Formula & Method & Remark & Adatom adsorption energy, E_ads = E(slab+atom) − E(slab) − E(atom) [eV] \\
\hline
a single Ta adatom on Pt(111) under 3% of biaxial compression & r²SCAN+rVV10 & this method missed its lab check on metal adatoms; the program warned about an electronic state & -7.933 \\
single Nb atom adsorbed on Al(100) & RPBE & the same calculation in r2SCAN+rVV10 missed its lab check on metal adatoms; the adatom is metastable, as it's lower once it enters or rearranges the surface; functionals disagree on its spin & -4.462 \\